| crystal | symmetry | method | optical dielectric constant (real part, 633 nm) | absorptive part ε_2 of the complex permittivity for 633 nm light |
|---|---|---|---|---|
| Ca5Mg2In | Pbam | DFT (r2SCAN) | -8.4 | 7.7 |
| Pt2InGa3 | Pmc21 | DFT (r2SCAN) | -8.3 | 18 |
| Ag2Au3Sb | Cmmm | DFT (r2SCAN) | -15 | 18 |
| Sr2Cu4GeSb3 | P-4m2 | DFT (r2SCAN) | 5.4 | 7.2 |
| Sc3Ru2PdIn3 | P-62m | DFT (r2SCAN) | 1.7 | 17 |
| La3Ni4P4O2 | I4/mmm | DFT (r2SCAN) | 0.46 | 5.5 |
| TiAu4Al | C2/m | DFT (r2SCAN) | 7.1 | 27 |
| Mo3S4 | R-3 | DFT (r2SCAN) | 11 | 13 |
| VWRh6 | P-6m2 | DFT (r2SCAN) | 14 | 58 |
| GaHf5S8 | C2/m | DFT (r2SCAN) | 1.7 | 4.4 |
| MgTa2Pd9 | P4/mmm | DFT (r2SCAN) | 14 | 39 |
| BaPd2Ge2 | Cmcm | DFT (r2SCAN) | -4.2 | 15 |